Calculated properties

According to DFT-LDA, ZrSnHf2Si2O12 in C2 (-3% uniaxial strain along [010]) (remark: doubtful) has a hole effective mass (harmonic mean over directions) of 3.066 m0.

At the rVV10 level, Cu in Fm-3m (remark: doubtful) shows a B0 of 141 GPa. Experiment gives it a bulk modulus of 133 GPa (typical textbook value).

According to rev-vdW-DF2, ScB7N8 in Cmm2 has a formation energy of -1.02 eV atom⁻¹.

At the rev-vdW-DF2 level, orthorhombic GeSe (biaxially strained by -1% in the (100) plane) shows a computed Eg of 0.40 eV. In the lab, unstrained GeSe (orthorhombic, Pnma) shows a band gap of 1.16 eV.